Simulation summary

| formula | space group | case | method | remark | result |
|---|---|---|---|---|---|
| m-hafnia | - | pair made of Zr incorporated on the Hf sublattice and an O-site vacancy, charge -1, spin 1/2, on the O site with 4 Hf at a mean 2.20 Å, about C1 symmetry, nucleus: Zr with 6 O at 2.12 to 2.28 Å, part of the defect and with the most spin | HSE06 | hardly checked against measurements for such a metal; much of the isotropic part may be the PAW potential's error; the isotropic part is numerically unsure by about 3 MHz; the orbital term is left out, and may be large; the isotropic part lacks core polarization | ⁹¹Zr Fermi contact term A_iso 45.1 MHz |
| hydroxylated α-Al2O3(0001), with 15.3 bridging OH per nm² | - | O atom (in C4FeO4; bonded to C; 2.7 Å above the adsorbate-free surface's top heavy atom; one of 2 alike) of the adsorbed product of the step Fe(CO)5 → Fe(CO)4* + CO, coverage 0.73 per nm² | r2SCAN on r2SCAN+rVV10 geometries | the product may have lower forms; less sure, as electrons probably drifted into a level that the hole pulls down | Bader charge of O with the core hole (hole charge included) -0.69 e; number of electrons gained by the adsorbate on core-hole formation from Bader analysis, which overestimates the charge transfer 0.18 |
| cubic dysprosia | - | Al incorporated on the Dy sublattice, Wyckoff site 8a, coordination number 6 with O ligands, mean distance 2.28 Å, optimal growth conditions for this dopant, elemental-referenced chemical potentials -6.92 eV (Al) and -7.83 eV (Dy) | r2SCAN with HSE06 band edges + a polaron self-interaction correction | the guest's 4f shell is frozen; not checked against measurements | energy of formation for net charge +1 with the electron chemical potential at the VBM 1.08 eV |
| amorphous InGaZnO₄ (a-InGaZnO₄) | - | O atom (bonded to 1 In and 2 Zn; 3.78 Å from the defect) at an O vacancy holding one H (charge -1; as H on metal; the missing O was bonded to 2 Ga and 1 Zn; nearest metals Ga at 1.5 Å, Ga at 1.5 Å, Zn at 2.0 Å, Zn at 3.8 Å and In at 3.8 Å) | r2SCAN | such values missed their lab check; a learned potential made the glass; metals trap two of the electrons, and in HSE06 such forms are almost never as stable as charge +1 | oxygen-17 quadrupolar coupling C_Q 5.02 MHz; EFG asymmetry parameter η 0.63 |
| surface reaction N₂H₄* → NH₂NH* + H* on the (211) face of rhodium at an initial methylcyclopentadienyl (MeCp) coverage of 1.7 nm⁻² | - | A = 1.78 nm² | rev-vdW-DF2 | not checked against measurements; the layer has a lower arrangement that the search missed | reaction energy relative to isolated adsorbed species, without coadsorbate interactions -0.44 eV |
| BN | F-43m | S on N's site next to a vacancy of N, charge +1, spin 1/2, about Cs symmetry, nucleus: N with 4 B at 1.55 to 1.58 Å, 3.14 Å from the atom with the most spin, mean of 2 alike | DD-PBE0 on HSE06 geometries | a lower, rearranged state exists | isotropic part of the nitrogen-14 hyperfine tensor 11.0 MHz; ¹⁴N anisotropic hyperfine constant b (A∥ = a + 2b) 0.98 MHz; ∫(ρ↑ − ρ↓) dV over the atom's Voronoi cell 0.016 electrons |
| monolayer of MoS2 | - | one impact of a neutral 25 eV Xe atom, incident along the normal, aimed at a point 0.1 Å from the highest Mo atom, on a line that passes 1.77 Å from S at the top and 1.80 Å from S at the top, slab at 0 K, depths below the host's highest atom, negative above it | r2SCAN molecular dynamics | one trajectory, not a mean | change in potential energy ΔU at t = 1.3 fs -0.03 eV; change in potential energy ΔU at t = 11.6 fs 0.08 eV; change in potential energy ΔU at t = 22.4 fs 0.90 eV; change in potential energy ΔU at t = 33.5 fs 4.16 eV; change in potential energy ΔU at t = 46.4 fs 10.92 eV; change in potential energy ΔU at t = 69.2 fs 17.16 eV |
| a-GaZnO (Ga:Zn = 1:5) | - | O atom (bonded to 4 Zn; 3.21 Å from the defect) at an O vacancy holding one H (charge -1; as H on metal; the missing O was bonded to 1 Ga and 2 Zn; nearest metals Ga at 1.5 Å, Zn at 1.5 Å, Zn at 1.9 Å, Zn at 3.1 Å and Zn at 3.2 Å) | HSE06 on r2SCAN geometries | such values missed their lab check; a learned potential made the glass; it may ionize in a larger cell; metals trap two of the electrons, and in HSE06 such forms are almost never as stable as charge +1 | oxygen-17 quadrupolar coupling C_Q 1.79 MHz |
| PdSi | Pnma | MnP-type structure, axes b < a < c, in tension along [001], other stresses relaxed | RPBE | - | tensile Cauchy stress σ at a strain of 1% 1.06 GPa; tensile Cauchy stress σ at a strain of 2.5% 2.33 GPa; tensile Cauchy stress σ at a strain of 5% 4.75 GPa; tensile Cauchy stress σ at a strain of 7.5% 6.94 GPa; tensile Cauchy stress σ at a strain of 10% 8.59 GPa; tensile Cauchy stress σ at a strain of 12.5% 9.65 GPa |
| amorphous multicomponent oxide with In, Ga and Zn cations in a mole ratio of 2:3:1 | - | Ga atom (with a share of the trapped electrons; neighbours O at 1.87, 1.87 and 1.88 Å; nearest metal Ga at 2.44 Å; 1.56 Å from the defect) at an O vacancy (charge 0; the missing O was bonded to 2 Ga and 1 Zn; nearest metals Ga at 1.6 Å, Ga at 1.7 Å, Zn at 2.7 Å, Ga at 3.4 Å and Zn at 3.5 Å) | HSE06 on r2SCAN geometries | such values missed their lab check; a learned potential made the glass | ⁷¹Ga quadrupolar coupling constant C_Q -20.1 MHz; EFG asymmetry parameter η 0.56 |
| Ge(100)-(2×1):H,OH (one OH and one H per dimer, every OH on the same side of the row) after substituting F for 2.3 OH per nm² | - | removal of one surface atom as GeF2(g), cell area 1.28 nm² | r2SCAN+rVV10 | not checked against measurements; an upper bound | ΔE_rem (minimum over sites found, any ligands supplied by the surface) 3.83 eV |
| platinum | Fm3̄m | under [100] uniaxial tensile stress | r2SCAN | a lower, probably false magnetic state was set aside | lowest vibrational frequency of a small supercell strained 5% in tension (rigid translations removed, imaginary shown as negative) 1.72 THz |
| amorphous multicomponent oxide with In, Ga and Zn cations in a mole ratio of 1:3:6 | - | O atom (bonded to 1 In and 2 Ga; 2.97 Å from the defect) at interstitial H (charge -1; as H on metal; nearest metals Ga at 1.6 Å, Ga at 2.0 Å, Ga at 2.9 Å, In at 3.0 Å and Zn at 3.3 Å) | LAK on r2SCAN geometries | such values missed their lab check; a learned potential made the glass; usually not the lowest form at this charge | oxygen-17 quadrupolar coupling C_Q 5.50 MHz |
| N₂H₄* → NH₂NH* + H* on Ru(101̄5) already carrying 5.9 × 10¹⁴ C₂H₅/cm² | - | A = 1.35 nm² | harmonic transition-state theory on rev-vdW-DF2 | this method missed its lab check on clean surfaces' barriers; the layer rearranges into a lower form than its reference; the layer rearranges into a higher form than its reference, and a lower one may exist; the layer has a lower arrangement that the search missed; the barrier may be too high, as the path starts above the reactants' lowest state; the search may have missed a lower arrangement of the layer | log10 of the reverse reaction rate per site in s⁻¹ at unit coverages and 300 °C 1.1 |
| α-cristobalite SiO₂(101) with 4.9 ≡Si-OH per nm² (one OH per surface Si bearing it) | - | etch step (*O)3Si(OH) + HF(g) + NH3(g) → (*O)2SiF(OH) + *OH + NH3(g) (HF breaking the Si-O back bond, with NH3 as the proton's relay), cell area 1.63 nm² | HSE06-D3(BJ)//r2SCAN+rVV10 | not checked against measurements | ΔE_r from isolated reactants to desorbed products 0.06 eV; most favorable ΔE_r among the sites examined, with reactants and products both at infinite separation -0.38 eV |
| one Si atom on free-standing graphene with a trivacancy | - | - | r2SCAN+rVV10 | r2SCAN+rVV10 missed the one such barrier measured; bonds of the sheet break open; the top is no saddle, but the path's highest minimum; only between two bound sites, not for getting free; leaving the opening costs more | through-sheet diffusion barrier measured from the landing position 0.00 eV |
| adsorbate-free monoclinic WO₃(001) surface | - | ordered monolayer of the phosphonic acid C7H9O3P (R-PO(OH)2 → RPO3H* + H*, R = benzyl, H* on a surface anion) | r2SCAN+rVV10 on rev-vdW-DF2 geometries | this kind of calculation missed its lab check; at one density or more, protons moved, so the layer isn't quite the equation's product | energetically most favourable coverage on a per-molecule basis, of 1.84 and 3.69 3.69 molecules/nm² |
| w-aluminum nitride | - | pair made of Hf incorporated on the Al sublattice and Zr incorporated on the Al sublattice, charge +1, spin 1/2, about C1 symmetry, nucleus: Al with 4 N at 1.87 to 1.91 Å, 3.09 Å from the atom with the most spin | PBEsol on HSE06 geometries | the isotropic part lacks core polarization | isotropic ²⁷Al HFCC 2.39 MHz; b(²⁷Al) = (A_∥ − A_iso)/2 3.43 MHz |
| F_O defect in a-In-Ga-Zn-O with a cation ratio of In:Ga:Zn = 1:3:2 | - | mean value over the sites | r2SCAN | a learned potential made the glass; not checked against measurements; a lower hop is often missed; one hop doesn't show how mobile it is; the sites that gave a value needn't be typical | lowest E_m for one F hop, q = +1 1.62 eV |
| tetragonal germania | - | pair made of F incorporated on the O sublattice and Si incorporated on the Ge sublattice, charge +1, C2v symmetry, atom: the defect's F, with 2 Ge, 1 Si and 1 O as neighbours | r2SCAN | - | ω_E (stiffest axis, all other atoms clamped) 409 cm-1; second-highest vibrational wavenumber from the single-atom partial Hessian (all other atoms frozen) 354 cm-1; Einstein wavenumber along the softest principal axis (all other atoms fixed) 281 cm-1 |
| monoclinic ZrO2 | P21/c | C on O's site next to C on O's site, charge -1, spin 1/2, on the O site with 4 Zr at a mean 2.21 Å and the O site with 3 Zr at a mean 2.09 Å, about C1 symmetry | DD-PBE0 on HSE06 geometries | this charge is never the stable one | sum of C atomic spin populations 0.54 electrons; sum of O atomic spin populations 0.16 electrons; sum of Zr atomic spin populations 0.29 electrons |
| amorphous In₂O₃ (a-In₂O₃) | - | In atom (neighbours O at 2.10, 2.10, 2.31, 2.32 and 2.48 Å; H at 1.85 Å; nearest metal In at 3.25 Å; 1.85 Å from the defect) at an O vacancy holding one H (charge +1; as H on metal; the missing O was bonded to 4 In; nearest metals In at 2.3 Å, In at 2.4 Å, In at 2.5 Å, In at 2.5 Å and In at 3.0 Å) | r2SCAN | not checked against measurements; a learned potential made the glass; without the cell's charged background, about 0.2 eV higher per unit of positive charge; with the core hole its sign may differ | In 1s binding energy shift in the initial-state approximation, relative to the In mean in the pristine film 0.26 eV; defect-induced initial-state shift in the In 1s binding energy of the same atom -0.11 eV |
| amorphous multicomponent oxide with In, Ga and Zn cations in a mole ratio of 4:1:1 | - | O atom (of a hydroxyl; neighbours Zn at 2.10 Å (which has 4 O), In at 2.25 Å (5 O), In at 2.28 Å (6 O); H at 0.973 Å; 0.97 Å from the defect) at interstitial H (charge -1; as a hydroxyl; nearest metals Zn at 2.3 Å, In at 2.6 Å, In at 2.6 Å, Zn at 2.9 Å and In at 3.0 Å) | LAK ΔSCF on r2SCAN geometries | a learned potential made the glass; it may ionize in a larger cell; metals trap two of the electrons, and in HSE06 such forms are almost never as stable as charge +1; without the cell's charged background, about 0.2 eV higher per unit of positive charge | ΔBE(O 1s) relative to the O mean in the defect-free film 1.71 eV |
| third transition state in the aqueous cleavage of the Si-N bond of Si(OSi(OH)3)(OH)2-NHSiH3 (a cluster model of nitride with silica on it) by F⁻ with NH4⁺ | - | 3 further explicit waters, etchant at 1 mol/L, its parts already together, associative path; at this point: H transfer | B3LYP-D4/C-PCM | - | silicon–nitrogen separation along the bond to the leaving group 2.049 Å; modulus of the imaginary frequency ω_i 789 cm-1 |
| solid Ba(C5Me5)2(thf)2 | - | molecular crystal, SG C2/c, 4 f.u./primitive cell | r2SCAN+rVV10//rev-vdW-DF2 | the same calculation in rev-vdW-DF2 missed its lab check on differences between like compounds | enthalpy of sublimation at 298 K 192.3 kJ/mol |
| OH-terminated MgO(111) (initial bridging hydroxyl density 13.1 nm⁻²) with 3.3 OH/nm² exchanged for F | - | cell area 0.92 nm² | r2SCAN+rVV10 | - | mean net atomic charge (Bader) before modification, surface Mg that gains 1 added F neighbours 1.75 e; mean Bader charge of surface Mg bonded to 1 added F, after modification 1.75 e; d_bb(Mg–O), mean over intact back bonds, before modification, surface Mg bonded to 1 added F 2.067 Å; mean bond distance from surface Mg carrying 1 added F to its back-bonded O neighbors, intact bonds, after modification 2.063 Å |
| wurtzite CdS (P63mc) with Ga on 2.78% of the Cd sites (5.5×10²⁰ cm⁻³) | - | periodic array of neutral dopants, at the undoped r2SCAN+rVV10 lattice | r2SCAN | not checked against measurements | mean lattice strain Δa/a on cell relaxation -0.046 %; stress-free strain along c 0.066 %; strain normal to the c axis if the cell were allowed to relax -0.102 %; dopant lattice expansion coefficient β = (Δa/a)/N -0.83 Å³; computed strain-only band gap change ΔE_g on doping 0.000 eV |
| β-Si3N4(0001) with 6.0 NH2 and 6.0 NH per nm² | - | etch step (*N)2SiF2 + HF(g) → (*N)SiF3 + *NH (HF breaking the Si-N back bond; once the site has reacted with 1 HF; the site also has a dative bond to *NH2), 1.50 nm² cell | r2SCAN+rVV10 | - | length of the Si–F bond formed in the reaction, in the product geometry 1.68 Å; length of the N–H bond formed in the reaction, in the product geometry 1.02 Å |
| rutile SnO2 | P42/mnm | Br migration by the interstitial mechanism, path: the lowest for long-range travel along one line, charge +1 | PBEsol | a rival form or path lies close; not checked against measurements | lowest principal value of the migration dipole tensor, P_saddle − ⟨P_ground⟩ with the ground state averaged over its orientations (positive when it dilates the lattice) -14.5 eV; ΔP_2 (ΔP_1 ≤ ΔP_2 ≤ ΔP_3), principal values of the saddle-point elastic dipole minus the orientation-averaged ground-state dipole, positive = expansive -8.4 eV; max. principal value of the migration dipole tensor, transition state minus orientational average of the ground state (> 0 for expansion) 14.6 eV |
| initially bare GaAs(110) surface at HBr coverage of 6.7 nm⁻² | - | removal of one surface atom as AsBr3(g), cell area 1.35 nm² | r2SCAN+rVV10 | not checked against measurements; a rebuilt layer, which a real surface needn't reach; an upper bound | ΔE_rem (minimum over sites found, any ligands supplied by the surface) 4.40 eV |
| gaseous ZrCpMe | - | name: (cyclopentadienyl)(methyl)zirconium | binary-encounter-Bethe (BEB) theory on G0W0 levels//ωB97X-D3(BJ) | not checked against measurements | electron-impact ionisation rate coefficient for Maxwellian electrons at kT = 2 eV 2.6e-15 m³/s; electron-impact ionisation rate coefficient for Maxwellian electrons at kT = 3 eV 1.2e-14 m³/s; electron-impact ionisation rate coefficient for Maxwellian electrons at kT = 5 eV 5.1e-14 m³/s; electron-impact ionisation rate coefficient for Maxwellian electrons at kT = 10 eV 2e-13 m³/s |
| periodic (101) heterostructure of rutile-structured TiO₂ and HfO₂ | - | 1 then 3 cation planes per repeat, zero-stress cell, Pc (No. 7) | r2SCAN+rVV10 | not checked against measurements | oxygen character of the valence-band-edge states 0.99; titanium character of the conduction-band-edge states 0.88; oxygen character of the conduction-band-edge states 0.08 |